Calculated properties

DFT-HSE06 run on hafnia (P42/nmc), selenium-for-oxygen substitution (Se_O) (remark: this charge state isn't settled) finished: Se–O nearest-neighbour bond length for charge +6 = 1.71 Å, off-centre displacement of the Se atom at charge +6 = 1.59 Å, Se–O nearest-neighbour bond length for charge +2 = 1.84 Å, off-centre displacement of the Se atom at charge +2 = 0.46 Å, Se–Hf nearest-neighbour bond length for charge 0 = 2.47 Å, off-centre displacement of the Se atom at charge 0 = 0.38 Å